Computed values

Formula & Symmetry & Case & Method & Remark & Result \\
\hline
WN & Pm-3m & interstitial Sc & r2SCAN meta-GGA & not checked against measurements & solution energy (against bulk Sc) -2.51 eV \\
trinickel silicide & Pm$\bar{3}$m, no. 221 & Ar at a vacancy trap on the Si sublattice, 12 Ni neighboring Ar, counting the cost of forming the Si vacancy, chemical potentials from gas-phase Ar and elemental Si & r2SCAN+rVV10 on rescaled r2SCAN geometries & not checked against measurements & solution energy (without zero-point energy) 8.93 eV; solution energy (with zero-point energy from r2SCAN) 8.96 eV \\